Computed values

When the second transition state in the aqueous cleavage of the Hf-O bond of Hf(OH)3-OSi(OH)3 (a cluster model of a silicate of Hf) by HF2⁻ (3 further explicit waters, etchant at 1 mol/L, a path on which the metal first binds the new group; at this point: Hf-F forms) is calculated with ωB97M-V/SMD//B3LYP-D4, the Wiberg index of the developing Hf···F bond is 0.12.